(111) face of bare nickel, ordered monolayer of the alkyne C14H26 (R-C≡CH → RCC* + ½ H2, R = dodecyl), packing density 4.81 molecules/nm², 1 per supercell
functional: optB88-vdW on rev-vdW-DF2 geometries
remark: this kind of calculation missed its lab check; such changes were mostly too negative; noisy by about 0.05 eV
coating-induced work function change: -1.46 eV

transition state of the gas-phase protolysis Pt(MeCp)(CH3)I2 + HI → Pt(MeCp)I3 + CH4, reaction path with 2S+1 = 1
functional: ωB97X-D3(BJ)
d(Pt–C) of the breaking bond: 2.24 angstrom
order of the breaking platinum-carbon bond from Mayer analysis: 0.61
d(H–I) of the breaking bond: 2.20 angstrom
order of the breaking hydrogen-iodine bond from Mayer analysis: 0.45
length of the developing platinum–iodine bond: 3.80 angstrom
Mayer bond order of the developing platinum–iodine bond: 0.08

initially clean rutile TiO2(110) with 5.2 adsorbed HBr molecules per nm², surface unit cell of 1.15 nm²
functional: r2SCAN+rVV10
remark: a rebuilt layer, which a real surface needn't reach; sensitive to the slab's thickness
mean Bader charge of added Br bonded to 1 Ti: -0.54 e
d(Br-Ti), mean for added Br bonded to 1 Ti: 2.580 angstrom

Al1 N1 (P63mc), decohesion at a (10-10) layer of cadmium atoms substituting for aluminum, hexagonal wurtzite, cadmium sheet concentration 1.62 atoms per nm² or 1 for every 4 primitive 2D cells, uncharged cell, split between atomic planes spaced 1.79 Å, each surface exposing both Al and N
functional: r2SCAN meta-GGA
traction at a rigid opening displacement of 0.25 Å: 35.5 GPa
traction at a rigid opening displacement of 0.45 Å: 41.2 GPa
traction at a rigid opening displacement of 0.65 Å: 38.9 GPa
traction at a rigid opening displacement of 0.9 Å: 32.0 GPa
traction at a rigid opening displacement of 1.4 Å: 17.7 GPa
traction at a rigid opening displacement of 2.2 Å: 5.63 GPa

the gas-phase insertion Nb(CH3)3Cl2 + SiF2 → Nb(SiClF2)(CH3)3Cl
functional: PBE0-D3(BJ)//ωB97X-D3(BJ)
remark: the same calculation in ωB97M-V missed its lab check on transition metals' reaction enthalpies
heat of reaction ΔH at 298 K: -108.8 kJ/mol

rutile SnO2, pair made of Zn at the Sn position and a H interstitial defect, charge 0, spin 1/2, about C1 symmetry, nucleus: Sn with 6 O at 2.05 to 2.08 Å, 4.8 Å from the atom with the most spin
functional: HSE06 hybrid DFT
remark: the isotropic part lacks core polarization
A(¹¹⁹Sn) principal value (smallest in magnitude): 10.6 MHz
¹¹⁹Sn HFC tensor principal value (second largest in magnitude): 13.1 MHz
principal ¹¹⁹Sn hyperfine coupling constant of largest magnitude: 13.2 MHz

CH3CHOH adsorbed on Mo(110) precovered with 1.1 PhMe per nm², 1.75 nm² cell
functional: rev-vdW-DF2
shortest C–Mo bond length between adsorbate and surface: 2.26 angstrom
shortest H–Mo bond length between adsorbate and surface: 2.09 angstrom
shortest O–Mo bond length between adsorbate and surface: 2.28 angstrom
length of the longest C-H bond within the adsorbed species: 1.14 angstrom
length of the C–C bond in the adsorbed state: 1.53 angstrom
C–O bond length in the adsorbate: 1.51 angstrom

CH3CH2C* → CH3CHC* + H* on Ir(100)
functional: harmonic transition-state theory on rev-vdW-DF2
remark: this method missed its lab check on barriers
log10 kf(200 °C) in s⁻¹: 6.8
log10 kf(300 °C) in s⁻¹: 7.9
log10 kf(400 °C) in s⁻¹: 8.6
log10(k_rev/s⁻¹) at 300 °C, per site at unit coverages: 6.6

aqueous conversion of [Ba(NH3)(H2O)8]²⁺ (capped square antiprismatic, singlet) to [Ba(NH3)(H2O)7]²⁺ (dodecahedral, singlet), equation balanced using liquid H2O
functional: LC-ωPBE-D3(BJ)/SMD//B3LYP-D4 with no outer waters
remark: not checked against measurements
standard Gibbs energy difference (products − reactants) at 25 °C: -9.9 kJ/mol

O vacancy plus added SH near the interface between amorphous SiO2 and the amorphous InGaZnO4 beneath it, within non-crystalline InGaZnO4, 0.8 Å from interface no. 1
functional: HSE06 hybrid DFT
remark: one site in one model; shallow levels aren't counted; the passivant doesn't stay bonded at the defect; includes a wider rearrangement of the stack; a more oxidized form may be more stable
equilibrium trap charge state with EF at Ev of a-InGaZnO4: 6 e
stable defect charge for the Fermi level at the bottom of the conduction band of amorphous InGaZnO4: 1 e

reaction of adsorbed H2 with adsorbed F to give adsorbed HF and adsorbed H on the Si-terminated (110) surface of Mo5Si3
functional: r2SCAN+rVV10//rev-vdW-DF2
remark: the same calculation in rev-vdW-DF2 missed its lab check; DFT didn't follow the whole path
E_act vs. separately adsorbed reactants: 0.92 eV

Hf1 O4 Zr1 (Pc), pair made of La at the Hf position and a vacant O site, polar orthorhombic phase, Hf and Zr in alternate (001) planes, charge +1, on the O site with 2 Hf at 2.04 to 2.13 Å and 1 Zr at 2.17 Å, atom: Zr with 6 O at 2.02 to 2.17 Å, 2.4 Å from the defect
functional: PBEsol ΔSCF on r2SCAN geometries
remark: such values missed their lab check, which had only other elements
Zr 3d BE shift vs. pristine crystal: 0.13 eV